Calculated properties

Q: What does ωB97M-V//ωB97X-D3(BJ) give for the gas-phase dissociation W(NtBu) → W + NtBu (remark: not checked against measurements; a ground state's spin is unsure)?
A: The energy required to break the bond at T = 0 K is 5.36 eV.

Q: What does r²SCAN give for the hcp Ru(0001) / 7 O atoms per nm² / hcp Ru(0001) junction (listed from the bottom up, close-packed rows parallel) (remark: an idealized interface; a lower structure may exist)?
A: The mean Bader partial charge of O in the interlayer is -0.90 e and the nearest-neighbour O–Ru spacing (minimum) is 1.96 Å.

Task: estimate the LDA result for a stack of 3 H-MoTe$_2$ monolayers arranged as AbA CaC AbA (site order bottom to top, uppercase = anion, E$_{ext}$ = D/ε0 along +z (up), fixed ions, ΔV = V$_{vac}$(top) − V$_{vac}$(bottom), bare E$_{ext}$ drop excluded) (remark: not checked against measurements).
Answer: potential step at an applied field of -2 V/nm -3795.2 mV, potential step at an applied field of -1 V/nm -1898.9 mV, potential step at an applied field of -0.4 V/nm -759.7 mV, potential step at an applied field of 0 V/nm 0.0 mV, potential step at an applied field of 0.4 V/nm 759.6 mV and potential step at an applied field of 1 V/nm 1898.9 mV

Task: estimate the r²SCAN+rVV10//rev-vdW-DF2 result for CH3C(CH)(CH3)NH2 adsorbed on Co(0001) (remark: the same calculation in rev-vdW-DF2 missed its lab check).
Answer: formation energy E$_f$ with respect to gaseous CH$_4$, NH$_3$ and H$_2$ 2.85 eV

Q: What does HSE06 give for Cu$_4$BaAs$_2$ (R-3m) (r²SCAN geometry)?
A: The mean Fermi velocity v$_F$ is 6.46 ×10⁵ m/s.

Task: estimate the HSE06 on r²SCAN+rVV10 geometries result for layered hexagonal (held flat) GaN with Lu on 16.7% of the cation sites (clamped to the wurtzite phase's (0001) plane at +2% biaxial strain, one quasi-random Ga40Lu8N48 cell) (remark: not checked against measurements).
Answer: anion-aligned VBM shift from the wurtzite film 0.55 eV and conduction-band edge referenced to that of the wurtzite film, with anion-site alignment 0.24 eV

Q: What does G0W0 from r²SCAN + r²SCAN relaxation energies give for the point defect $\mathrm{F_{O}}$ in alpha-BeO (remark: the carriers may be the host's own; the host's gap may be too narrow; the carriers probably lie mostly on the host's atoms; not converged with the cell's size; not checked against measurements)?
A: The transition level (+/-) above E$_v$ is 8.88 eV.

Q: What does DD-r²SCAN give for $\mathrm{B_{Si}}$-$\mathrm{H_{i}}$ in β-Si$_3$N$_4$ (P6$_3$/m) (spin-polarized, total moment 0 μB at charge state 0 and 1 μB at charge state -1, not the lowest-energy structure but a metastable one at charge state -1) (remark: it has rearranged away from the named sites; one charge is never the lowest (negative U))?
A: The acceptor level (0/-) above E$_v$ is 5.71 eV and the acceptor level (0/-) below E$_c$ is 1.25 eV.

Task: estimate the ωB97M-V/SMD//B3LYP-D4 result for the first transition state in the aqueous cleavage of the Si-H bond of Si(OSiH3)3-H (a cluster model of silicon's native oxide) by water (helped by NH3) (3 further explicit waters, etchant at 1 mol/L, associative path; at this point: Si-O forms and H transfer).
Answer: Wiberg bond index of the Si–H bond to the leaving group 0.83, IAO charge on the central Si atom 1.61 e, IAO partial charge of the leaving hydrogen atom -0.21 e and Wiberg bond order of the Si–O bond being formed 0.34

Task: estimate the HSE06 result for a near-interface interstitial H atom in the pseudomorphic Al$_{0.25}$Ga$_{0.75}$As-on-GaAs(001) stack (5.6 Å into the Al0.25Ga0.75As from interface 1, bonded to 1 As + 1 Ga at charge +1, bonded to 1 Al at charge -1) (remark: one site in one model; this method missed its lab check).
Answer: isotropic part of the 75As hyperfine tensor at the atom with the largest spin, charge state 0 306.5 MHz

Q: What does CCSD(T)//ωB97X-D3(BJ) give for the gas-phase ligand-exchange reaction RhCl(CO)$_2$ + Al(C$_2$H$_5$)$_3$ → Rh(C$_2$H$_5$)(CO)$_2$ + Al(C$_2$H$_5$)$_2$Cl (remark: not checked against measurements)?
A: The ΔH$_{rxn}$ at 298 K is -112.8 kJ mol⁻¹.

Q: What does rev-vdW-DF2 give for AlHCl_ads → AlH_ads + Cl_ads on aluminum-terminated Al$_3$Ta(110) (remark: this method puts whole depositions too far uphill)?
A: The reaction energy with each species adsorbed separately is 0.46 eV.